Calculated properties

1. Pb3SnF10 [Pmmm]: PET-MAD-S 1.6 (machine-learned potential) ΔEf -2.6 eV/atom
2. CaCuOSe [No. 47]: PBEsol ΔEf -1.1 eV/atom
3. Ta3W2C5 [No. 12]: PET-OMat-S (machine-learned potential) ΔEf -0.3 eV/atom
4. HfTa5N6 [No. 187]: MACE-MPA-0 (machine-learned potential) ΔEf -1.2 eV/atom
5. Ta3Nb4C7 [C2/m]: MACE-MPA-0 (machine-learned potential) ΔEf -0.6 eV/atom
6. YAg2GaH8 [No. 82]: LDA (remark: doubtful: it includes the strain energy of another functional's geometry) ΔEf -0.1 eV/atom
7. TiNbO4 [No. 65]: PBEsol ΔEf -2.9 eV/atom
8. NbReS2Te2 [No. 187]: PBE+D3(BJ) ΔEf -0.3 eV/atom
9. Ga3V3N8 [No. 174]: PET-OMAD-S (machine-learned potential) ΔEf -0.6 eV/atom
10. B2Te5 [No. 87]: RPBE ΔEf 0.2 eV/atom
11. MgCu2SnSe4 [No. 12]: PBE ΔEf -0.4 eV/atom
12. La2RuMnO6 [No. 225]: r2SCAN ΔEf -2.6 eV/atom
13. NbTi2VSi4 [No. 47]: PET-OMAD-S (machine-learned potential) ΔEf -0.5 eV/atom
14. CaGd2OS3 [No. 62]: PBE+U ΔEf -2.7 eV/atom
15. Sc2Os2O7 [No. 227]: PBEsol (remark: doubtful) ΔEf -2.1 eV/atom
16. Re2FeB2 [No. 127]: r2SCAN ΔEf -0.1 eV/atom
17. Rb2CaH2Cl2 [No. 123]: PBE+D3(BJ) ΔEf -1.3 eV/atom
18. Al3PAsSb [No. 156]: revTPSS (remark: doubtful: it includes the strain energy of another functional's geometry) ΔEf -0.3 eV/atom
19. IrO2 [P42/mnm]: PBEsol ΔEf -0.9 eV/atom; vs experimental value: formation enthalpy -240.16 kJ/mol (298 K)
20. Rb2CuSbBr6 [No. 164]: MACE-MPA-0 (machine-learned potential) ΔEf -1.1 eV/atom
21. Zr3Al [Pm-3n]: rVV10 ΔEf -0.2 eV/atom
22. B3 magnesium selenide: PET-OMAD-S+D3(BJ) (machine-learned potential) ΔEf -1.2 eV/atom; vs experimental value: MgSe (phase not stated): formation enthalpy -272.9 kJ/mol
23. Ni8GeSi7 [Cm]: MACE-MPA-0 (machine-learned potential) ΔEf -0.5 eV/atom
24. Ta2V2CN3 [C2/m]: PBEsol ΔEf -1.1 eV/atom